* WMo3S8 (P-6m2): LDA (remark: without LO-TO splitting) ω_max(Γ) 475 cm-1
* VSi (Cmmm, no. 65): LDA+SOC computed E_gap 0.00 eV
* Ti2GeO2, nanosheet: AM05 (remark: doubtful) WF 5.10 eV
* MnCdSe2 (I-42d, no. 122): RPBE computed minimum direct energy gap 1.367 eV